Calculated properties

Task: estimate the DFT-r2SCAN result for WMoRu₅Ag (Amm2) (biaxially strained by +2.4% in the (001) plane, cell otherwise fixed).
Answer: strain energy 32.41 meV/atom and mean biaxial stress (tension positive) 14.47 GPa

Q: What does PET-MAD-S 1.6 (machine-learned potential) give for Y₄Ag₃Zn (P4/mmm) (biaxial ε∥ = -2%, (001) plane)?
A: The strain energy is 5.728 meV/atom and the mean biaxial stress (tension positive) is -1.941 GPa.

Q: What does MACE-MPA-0 (machine-learned potential) give for Fe₂Pd₃Pt₂Ni (Amm2) (-3% uniaxial strain parallel to [010])?
A: The strain energy is 10.34 meV/atom and the longitudinal stress in uniaxial tension (+) or compression (−) is -8.243 GPa.

Q: What does DFT-PBEsol give for In₃Ga₂As₃Sb₂ (Imm2) (ε = +3% along [010], all other strain components zero)?
A: The strain energy is 7.165 meV/atom and the longitudinal stress in uniaxial tension (+) or compression (−) is 2.681 GPa.

Q: What does r2SCAN+D3(BJ) give for Zr₂TaS₅Te (Cm) (biaxial ε∥ = -0.5%, (001) plane)?
A: The strain energy is 0.529 meV/atom and the mean biaxial stress (tension positive) is -0.709 GPa.

Q: What does BEEF-vdW give for HgZn₄S₂Te₃ (R3m) (biaxial ε∥ = +0.5%, (0001) plane)?
A: The strain energy is 0.226 meV/atom and the mean biaxial stress (tension positive) is 0.391 GPa.

Q: What does DFT-r2SCAN give for LiLa2NbO6 (P21/c) (+0.5% uniaxial strain along [001])?
A: The strain energy is 0.110 meV/atom and the longitudinal stress in uniaxial tension (+) or compression (−) is 0.720 GPa.

Task: estimate the DFT-PBEsol result for MgVO₃ (Cmcm) (biaxial ε∥ = -3%, (010) plane) (remark: doubtful: two programs disagree under PBEsol).
Answer: strain energy 16.33 meV/atom

Task: estimate the SevenNet-0 (machine-learned potential) result for SrCaAg₂AsP (P-3m1) (biaxial ε∥ = -1.5%, (0001) plane).
Answer: strain energy 4.803 meV/atom and mean biaxial stress (tension positive) -2.250 GPa

Task: estimate the MACE-MPA-0 (machine-learned potential) result for AlNi (C2/m) (biaxial ε∥ = +3%, (001) plane).
Answer: strain energy 19.03 meV/atom and mean biaxial stress (tension positive) 7.463 GPa

Q: What does CHGNet 0.3.0 (machine-learned potential) give for Ag₅Pd₃Al (Imm2) (biaxial ε∥ = +1.2%, (010) plane)?
A: The strain energy is 1.796 meV/atom and the mean biaxial stress (tension positive) is 1.417 GPa.

Q: What does SevenNet-l3i5 (machine-learned potential) give for Ca₃Ag₄In₂ (C2/m) (-1.2% uniaxial strain parallel to [100])?
A: The strain energy is 0.436 meV/atom and the longitudinal stress in uniaxial tension (+) or compression (−) is -0.472 GPa.

Q: What does PET-OMat-S (machine-learned potential) give for Rb₂Ag₂HfTe₄ (C2/m) (biaxial ε∥ = -1%, (001) plane)?
A: The strain energy is 1.166 meV/atom and the mean biaxial stress (tension positive) is -0.570 GPa.

Task: estimate the SevenNet-l3i5 (machine-learned potential) result for Rb2VBr5 (I4mm) (-1.6% uniaxial strain along [001]).
Answer: strain energy 0.260 meV/atom and longitudinal stress in uniaxial tension (+) or compression (−) -0.138 GPa

Task: estimate the rev-vdW-DF2 result for HgCdSTe (R3m) (biaxial ε∥ = +1%, (0001) plane).
Answer: strain energy 1.373 meV/atom and mean biaxial stress (tension positive) 0.678 GPa

Task: estimate the PET-MAD-S 1.6 (machine-learned potential) result for TlAlPo₂ (I4/mcm) (biaxial ε∥ = +4.5%, (001) plane).
Answer: strain energy 15.86 meV/atom and mean biaxial stress (tension positive) 1.587 GPa

Q: What does PET-OMat-S (machine-learned potential) give for VSnS₃Se (Ima2) (biaxial ε∥ = +2%, (001) plane)?
A: The strain energy is 2.669 meV/atom and the mean biaxial stress (tension positive) is 0.872 GPa.

Task: estimate the PET-OMAD-S (machine-learned potential) result for Cu3Se2 (R32) (+3.6% biaxial strain in the (0001) plane, other dimensions held).
Answer: strain energy 20.32 meV/atom and mean biaxial stress (tension positive) 5.105 GPa

Q: What does MACE-MPA-0 (machine-learned potential) give for an atomically thin sheet of GeSb₂Te₄ (GST124) (uniaxially strained by -2% along a shortest lattice vector)?
A: The strain energy is 1.674 meV/atom and the 2D uniaxial stress σ (positive in tension) is -1.188 N/m.

Q: What does DFT-PBEsol give for Pb₄Cd₂TeSSe₄ (C2) (biaxial ε∥ = -0.8%, (100) plane)?
A: The strain energy is 0.829 meV/atom and the mean biaxial stress (tension positive) is -0.577 GPa.

Task: estimate the CHGNet 0.3.0 (machine-learned potential) result for wurtz-stannite MgCu₂SiSe₄ (-0.5% uniaxial strain parallel to [010]).
Answer: strain energy 0.070 meV/atom and longitudinal stress in uniaxial tension (+) or compression (−) -0.157 GPa

Q: What does PET-OMat-S (machine-learned potential) give for Ba₄Sn₃Ge₉ (Cm) (-0.8% uniaxial strain parallel to [001])?
A: The strain energy is 0.350 meV/atom and the longitudinal stress in uniaxial tension (+) or compression (−) is -0.504 GPa.

Task: estimate the DFT-PBEsol result for Sr₂TeSeV₄O₁₆ (C2/m) (+0.5% uniaxial strain parallel to [100]).
Answer: strain energy -0.005 meV/atom and longitudinal stress in uniaxial tension (+) or compression (−) 0.291 GPa

Q: What does rigid-ion Morse (force field) give for ZrTiO₄ (zirconium titanate) (Pmmm) (ε = +2.4% along [010], all other strain components zero)?
A: The strain energy is 9.628 meV/atom and the longitudinal stress in uniaxial tension (+) or compression (−) is 10.50 GPa.

Q: What does DFT-r2SCAN give for indium beta-alumina (InAl₁₁O₁₇) (biaxial ε∥ = +2%, (10-10) plane)?
A: The strain energy is 8.541 meV/atom and the mean biaxial stress (tension positive) is 6.212 GPa.

Task: estimate the DFT-r2SCAN result for SrCu₆F₈ (R-3) (biaxial ε∥ = +1.5%, (0001) plane).
Answer: strain energy 1.000 meV/atom and mean biaxial stress (tension positive) 1.131 GPa

Task: estimate the PET-OMAD-S (machine-learned potential) result for Sr₂HgAsSb (Cmc2₁) (biaxial ε∥ = +1%, (001) plane).
Answer: strain energy 1.419 meV/atom and mean biaxial stress (tension positive) 0.816 GPa

Q: What does MACE-MPA-0 (machine-learned potential) give for Hf₂Co₆B (Fm-3m) (biaxially strained by +1.5% in the (001) plane, cell otherwise fixed)?
A: The strain energy is 6.724 meV/atom and the mean biaxial stress (tension positive) is 5.762 GPa.

Q: What does MEAM (force field) give for Ni (nickel) (+1.5% uniaxial strain parallel to [111])?
A: The strain energy is 2.405 meV/atom and the longitudinal stress in uniaxial tension (+) or compression (−) is 4.683 GPa.

Q: What does DFT-PBEsol give for Fe₄PtPd (F-43m) (ε = +2% along [001], all other strain components zero)?
A: The strain energy is 4.548 meV/atom and the longitudinal stress in uniaxial tension (+) or compression (−) is 5.884 GPa.

Q: What does DFT-r2SCAN give for SrNb₂O₆ (strontium metaniobate) (P-31m) (biaxial ε∥ = -2.4%, (0001) plane) (remark: doubtful: two programs disagree under PBEsol)?
A: The strain energy is 17.03 meV/atom.

Task: estimate the BEEF-vdW result for Pb₂In₂S₃Po₂ (P-3m1) (biaxial ε∥ = +1.6%, (0001) plane).
Answer: strain energy 2.547 meV/atom and mean biaxial stress (tension positive) 0.935 GPa